With HISS, we obtain for interstitial H near the interface of Al2O3 on As-terminated In0.5Ga0.5As(001) (1.6 Å into the In0.5Ga0.5As from interface 2, the lower As-terminated (001) face of In0.5Ga0.5As against Al2O3, bonded to 1 As at charge +1, bonded to 1 As at charge -1) (remark: one site in one model; a metastable level in HSE06; not converged with the cell's size; the same calculation in HSE06 missed its lab check) a defect transition level (0/-1) above EV of In0.5Ga0.5As of 0.64 eV.